| Crystal | Symmetry | System | Functional | Computed largest spacing between adjacent energy levels near the Fermi level [eV] | Computed E_gap (HOMO-LUMO) [eV] | experimental value |
|---|---|---|---|---|---|---|
| Ga2InSe3 | - | 2D form | HSE06 | 2.684 | 2.684 | - |
| CaH12O6Br2 | No. 150 | - | HSE06@PBE | 5.471 | 5.471 | - |
| NbTa3O10 | No. 6 | neutral vacant O site (Va_O) (site 3 of 10), 28-atom host supercell | PBE | 1.668 | 0.564 | - |
| BCT-ZnO | - | neutral interstitial H atom (H_i), 32-atom host supercell | PBEsol | 0.472 | 0.000 | undoped ZnO (wurtzite, P63mc): band gap 3.4 eV (300 K) |